First-principles data

## RhAu3Zn6 in P21/m, monoclinic
r²SCAN results
field gradient Vzz (Rh): -1.99 ×10²¹ V/m²
field gradient's asymmetry (Rh): 0.62

## Ti2TaGe2 in P4/mbm, tetragonal
r²SCAN results
mean interband ε2 from 800 to 2500 nm: 33

## MnV2TeO7 in P-1
r2SCAN + spin-orbit coupling results
orbital moments (spins along [1 −0.60 0.11], Mn): -0.003 μB
orbital moments (spins along [1 −0.60 0.11], Te): -0.002 μB
orbital moments (spins along [−0.13 −0.39 1], Mn): -0.002 μB
orbital moments (spins along [−0.13 −0.39 1], Te): -0.003 μB

## MgFeSnO4 in Imma, orthorhombic
HSE06 results
calculated least direct gap: 1.51 eV
calculated band gap with spin-orbit coupling: 1.51 eV

## Na2O2 in P-62m, hexagonal
r²SCAN results
gap slope with pressure: 34.3 meV/GPa
calculated gap slope with log volume: -1.97 eV
calculated least direct gap slope with log volume: -2.73 eV
hydrostatic bulk modulus: 57.4 GPa

## CsBiHg2S4 in I222, orthorhombic
r2SCAN+rVV10 results
calculated band gap: 1.6 eV

## Y6AgZn3 in P21/m, monoclinic
r²SCAN results
energy of formation: -0.2 eV/atom

## Rb2CuRhBr6 in P-3m1, trigonal
r2SCAN+rVV10 shifted to the HSE06 gap results
refractive index at long wavelengths: 2.14
electronic permittivity: 4.57
refractive index at 589 nm: 2.32
birefringence at long wavelengths: 0.151
birefringence at 589 nm: 0.710
onset of direct absorption at 1 per μm: 1.60 eV